First-principles data

[ωB97M-V/SMD//B3LYP-D4] reaction of H2O with SiH2Br(SiH3) in water to give HBr and SiH2(OH)(SiH3), 1 M undissociated species in pure water, implicit solvent only (remark: checked against only a few measurements): reaction Gibbs energy ΔrG at 25 °C = 11.7 kJ/mol, electronic reaction energy = 27.1 kJ/mol
[PBE0-D3(BJ)/SMD//B3LYP-D4] aqueous reaction H3PO4 + Zn(OH)(OGa(OH)2(H2O))(H2O)2 → P(O)(OH)2(OGa(OH)2(H2O)) + Zn(OH)2(H2O)2, 1 M undissociated species in pure water, implicit solvent only (remark: checked against only a few measurements): reaction Gibbs energy ΔrG at 25 °C = 31.7 kJ/mol
[ωB97M-V/C-PCM//B3LYP-D4] the aqueous reaction HCl + Ge(OH)3(OGeF2(OH)) → GeF2Cl(OH) + Ge(OH)4, undissociated molecules at 1 mol/L in pure water, no explicit solvent (remark: checked against only a few measurements): reaction Gibbs energy ΔrG at 25 °C = -15.7 kJ/mol
[ωB97M-V/SMD//B3LYP-D4] the aqueous reaction Si(OH)(NH2)2(N(SiH3)2) + H2O → Si(OH)2(NH2)2 + SiH3(NHSiH3), undissociated molecules at 1 mol/L in pure water, no explicit solvent (remark: checked against only a few measurements): reaction Gibbs energy ΔrG at 25 °C = -39.5 kJ/mol, electronic reaction energy = -18.7 kJ/mol
[LC-ωPBE-D3(BJ)/SMD//B3LYP-D4] aqueous reaction SiF(NH2)2(N(SiH3)2) + H3PO4 → SiF(NH2)2(OP(O)(OH)2) + SiH3(NHSiH3), 1 M undissociated species in pure water, implicit solvent only (remark: checked against only a few measurements): reaction Gibbs energy ΔrG at 25 °C = -39.8 kJ/mol
[DLPNO-CCSD(T)/CBS//B3LYP-D4 plus ωB97M-V/SMD solvation] reaction of H2O2 with GeH2(SiH3)2 in water to give H2O and GeH2(SiH3)(OSiH3), 1 M undissociated species in pure water, implicit solvent only (remark: checked against only a few measurements): reaction Gibbs energy ΔrG at 25 °C = -424.4 kJ/mol
[ωB97M-V/SMD//B3LYP-D4] reaction of HF with SiHF2(SiH3) in water to give SiF3(SiH3) and H2, 1 M undissociated species in pure water, implicit solvent only (remark: checked against only a few measurements; the continuum hydrates HF too weakly): reaction Gibbs energy ΔrG at 25 °C = -122.0 kJ/mol, electronic reaction energy = -117.6 kJ/mol
[DLPNO-CCSD(T)/CBS//B3LYP-D4 plus ωB97M-V/SMD solvation] reaction of H2O2 with Si(SiH3)2(OSiH3)2 in water to give H2O and Si(SiH3)(OSiH3)3, 1 M undissociated species in pure water, implicit solvent only (remark: checked against only a few measurements): reaction Gibbs energy ΔrG at 25 °C = -558.3 kJ/mol
[DLPNO-CCSD(T)/CBS//B3LYP-D4 plus ωB97M-V/SMD solvation] the aqueous reaction SiH(NH2)2(SiH3) + H2O → SiH(OH)(NH2)2 + SiH4, undissociated molecules at 1 mol/L in pure water, no explicit solvent (remark: checked against only a few measurements): reaction Gibbs energy ΔrG at 25 °C = -120.7 kJ/mol
[LC-ωPBE-D3(BJ)/SMD//B3LYP-D4] reaction of H2O with GeH(GeH3)3 in water to give GeH4 and GeH(OH)(GeH3)2, 1 M undissociated species in pure water, implicit solvent only (remark: checked against only a few measurements): reaction Gibbs energy ΔrG at 25 °C = 20.4 kJ/mol
[LC-ωPBE-D3(BJ)/SMD//B3LYP-D4] aqueous reaction HF + H14N6Si4 (SMILES N[Si]1(N)N[SiH2]N[SiH2]N[SiH2]N1) → SiF(NH2)2(NHSiH2NHSiH2NHSiH2NH2), 1 M undissociated species in pure water, implicit solvent only (remark: checked against only a few measurements; the continuum hydrates HF too weakly): reaction Gibbs energy ΔrG at 25 °C = -52.8 kJ/mol
[ωB97M-V/SMD//B3LYP-D4] reaction in water with HCl and Nb(O)(OH)2(ONb(O)(OH)2) as reactants and Nb(O)Cl(OH)2 and Nb(O)(OH)3 as products, 1 M undissociated species in pure water, implicit solvent only (remark: checked against only a few measurements): reaction Gibbs energy ΔrG at 25 °C = -17.2 kJ/mol, electronic reaction energy = -12.2 kJ/mol
[DLPNO-CCSD(T)/CBS//B3LYP-D4 plus ωB97M-V/SMD solvation] reaction of CH3C(O)OOH with SiH(OH)2(SiH3) in water to give CH3COOH and SiH(OH)2(OSiH3), 1 M undissociated species in pure water, implicit solvent only (remark: checked against only a few measurements): reaction Gibbs energy ΔrG at 25 °C = -560.0 kJ/mol
[r2SCAN-D4/SMD//B3LYP-D4] the aqueous reaction HF + SiF3(CH(SiH3)2) → SiF4 + SiH3(CH2SiH3), undissociated molecules at 1 mol/L in pure water, no explicit solvent (remark: checked against only a few measurements; the continuum hydrates HF too weakly): reaction Gibbs energy ΔrG at 25 °C = -102.7 kJ/mol
[PBE0-D3(BJ)/SMD//B3LYP-D4] aqueous reaction H2O + [PH(O)2(OPH(O)(OH))]⁻ → PH(O)(OH)2 + [PH(O)2(OH)]⁻, 1 M undissociated species in pure water, implicit solvent only (remark: checked against only a few measurements): reaction Gibbs energy ΔrG at 25 °C = 1.0 kJ/mol
[LC-ωPBE-D3(BJ)/SMD//B3LYP-D4] aqueous-phase conversion of H3PO4 and Ti(OH)3(OTi(OH)3) to Ti(OH)3(OP(O)(OH)2) and Ti(OH)4, 1 M undissociated species in pure water, implicit solvent only (remark: checked against only a few measurements): reaction Gibbs energy ΔrG at 25 °C = -2.8 kJ/mol
[DLPNO-CCSD(T)/CBS//B3LYP-D4 plus ωB97M-V/SMD solvation] the aqueous reaction H2O2 + GeH2F(SiH3) → H2O + GeHF(OH)(SiH3), undissociated molecules at 1 mol/L in pure water, no explicit solvent (remark: checked against only a few measurements): reaction Gibbs energy ΔrG at 25 °C = -388.0 kJ/mol
[ωB97M-V/SMD//B3LYP-D4] reaction of H2O2 with SiH2(OH)(SnH3) in water to give H2O and SiH2(OH)(OSnH3), 1 M undissociated species in pure water, implicit solvent only (remark: checked against only a few measurements): reaction Gibbs energy ΔrG at 25 °C = -458.2 kJ/mol, electronic reaction energy = -473.8 kJ/mol
[r2SCAN-D4/SMD//B3LYP-D4] reaction of Cl2 with Ge(OH)2(GeH3)2 in water to give GeH3Cl and GeCl(OH)2(GeH3), 1 M undissociated species in pure water, implicit solvent only (remark: checked against only a few measurements): reaction Gibbs energy ΔrG at 25 °C = -322.3 kJ/mol
[DLPNO-CCSD(T)/CBS//B3LYP-D4 plus ωB97M-V/SMD solvation] reaction of H2O2 with Si(SiH3)(OSiH3)3 in water to give H2O and Si(OSiH3)4, 1 M undissociated species in pure water, implicit solvent only (remark: checked against only a few measurements): reaction Gibbs energy ΔrG at 25 °C = -555.8 kJ/mol
[DLPNO-CCSD(T)/CBS//B3LYP-D4 plus ωB97M-V/SMD solvation] reaction in water with HCl and Si(OH)3(OHf(OH)3) as reactants and Si(OH)4 and HfCl(OH)3 as products, 1 M undissociated species in pure water, implicit solvent only (remark: checked against only a few measurements): reaction Gibbs energy ΔrG at 25 °C = -24.2 kJ/mol
[ωB97M-V/C-PCM//B3LYP-D4] reaction of Si(NH2)2(OSiH3)(NHSiH3) with H2O in water to give SiH3(NH2) and Si(OH)(NH2)2(OSiH3), 1 M undissociated species in pure water, implicit solvent only (remark: checked against only a few measurements): reaction Gibbs energy ΔrG at 25 °C = -39.9 kJ/mol
[PBE0-D3(BJ)/SMD//B3LYP-D4] reaction in water with HF and Si(OH)3(OSi(OH)3) as reactants and SiF(OH)3 and Si(OH)4 as products, 1 M undissociated species in pure water, implicit solvent only (remark: checked against only a few measurements; the continuum hydrates HF too weakly): reaction Gibbs energy ΔrG at 25 °C = -32.7 kJ/mol
[PBE0-D3(BJ)/SMD//B3LYP-D4] reaction of H2O2 with SiH2(OH)(GeH3) in water to give H2O and SiH2(OH)(OGeH3), 1 M undissociated species in pure water, implicit solvent only (remark: checked against only a few measurements): reaction Gibbs energy ΔrG at 25 °C = -439.8 kJ/mol
[r2SCAN-D4/SMD//B3LYP-D4] the aqueous reaction H2O + Si(OH)3(NHSiF3) → SiF3(NH2) + Si(OH)4, undissociated molecules at 1 mol/L in pure water, no explicit solvent (remark: checked against only a few measurements): reaction Gibbs energy ΔrG at 25 °C = -46.8 kJ/mol
[LC-ωPBE-D3(BJ)/SMD//B3LYP-D4] reaction of H2O with GeH(GeH3)(SiH3)2 in water to give GeH4 and GeH(OH)(SiH3)2, 1 M undissociated species in pure water, implicit solvent only (remark: checked against only a few measurements): reaction Gibbs energy ΔrG at 25 °C = 26.3 kJ/mol
[r2SCAN-D4/SMD//B3LYP-D4] reaction of H2O with Si(OH)(SiH3)2(OSiH3) in water to give Si(OH)2(SiH3)(OSiH3) and SiH4, 1 M undissociated species in pure water, implicit solvent only (remark: checked against only a few measurements): reaction Gibbs energy ΔrG at 25 °C = -122.4 kJ/mol
[ωB97M-V/C-PCM//B3LYP-D4] reaction of SiF3(NHSiH3) with NH3 in water to give SiH3(NH2) and SiF3(NH2), 1 M undissociated species in pure water, implicit solvent only (remark: checked against only a few measurements): reaction Gibbs energy ΔrG at 25 °C = 1.6 kJ/mol
[ωB97M-V/SMD//B3LYP-D4] reaction in water with HCl and Si(OH)3(OGa(OH)2(H2O)) as reactants and Si(OH)4 and GaCl(OH)2(H2O) as products, 1 M undissociated species in pure water, implicit solvent only (remark: checked against only a few measurements): reaction Gibbs energy ΔrG at 25 °C = -53.7 kJ/mol, electronic reaction energy = -45.4 kJ/mol
[ωB97M-V/C-PCM//B3LYP-D4] the aqueous reaction H2O + SiH3(GeH3) → SiH3(OH) + GeH4, undissociated molecules at 1 mol/L in pure water, no explicit solvent (remark: checked against only a few measurements): reaction Gibbs energy ΔrG at 25 °C = -72.0 kJ/mol
[DLPNO-CCSD(T)/CBS//B3LYP-D4 plus ωB97M-V/SMD solvation] reaction of CH3C(O)OOH with Ge(SiH3)3(OSiH3) in water to give CH3COOH and Ge(SiH3)2(OSiH3)2, 1 M undissociated species in pure water, implicit solvent only (remark: checked against only a few measurements): reaction Gibbs energy ΔrG at 25 °C = -445.7 kJ/mol
[DLPNO-CCSD(T)/CBS//B3LYP-D4 plus ωB97M-V/SMD solvation] reaction of HF with SiF2(OSiH3)2 in water to give SiF3(OSiH3) and SiH3(OH), 1 M undissociated species in pure water, implicit solvent only (remark: checked against only a few measurements; the continuum hydrates HF too weakly): reaction Gibbs energy ΔrG at 25 °C = -13.4 kJ/mol